At the level of a mean-field microkinetic model on RPBE//rev-vdW-DF2 (worse than guessing on published processes), thermal ALD of NiSi on Ni/Si-terminated NiSi(111) from Ni(EtCp)2, then SiCl₄, then H₂ (doses: 10 Pa for 2 s then 100 Pa for 10 s then 100 Pa for 10 s, with 5 s purges) (remark: this model missed its lab check; growth from the precursor alone may be false; the model has no sink for the precursor's carbon, so any that stays limits growth; no growth of NiSi; that may be false, as this functional puts deposition too far uphill) shows a net number of Ni atoms deposited per unit area per cycle at 100 °C of 0.00 atoms/nm², a net number of Si atoms deposited per unit area per cycle at 100 °C of 0.00 atoms/nm², a net number of Ni atoms deposited per unit area per cycle at 200 °C of 0.00 atoms/nm², a net number of Si atoms deposited per unit area per cycle at 200 °C of 0.00 atoms/nm², a net number of Ni atoms deposited per unit area per cycle at 300 °C of 0.00 atoms/nm² and a net number of Si atoms deposited per unit area per cycle at 300 °C of 0.00 atoms/nm².
According to a mean-field microkinetic model on optB88-vdW//rev-vdW-DF2 (worse than guessing on published processes), thermal ALD of Ni on Ni(111) using Ni(dmap)2 followed by SiH₄ (doses: 10 Pa for 2 s then 100 Pa for 10 s, with 5 s purges, dmap: 1-dimethylamino-2-propoxide) (remark: this model missed its lab check; the model has no sink for the precursor's carbon, so any that stays limits growth; unlimited, CVD-like growth from an endless supply of gas, with solid Si favoured; the precursor alone deposits more if its residues can form a compound) has a net number of Ni atoms deposited per unit area per cycle at 300 °C of 0.36 atoms/nm².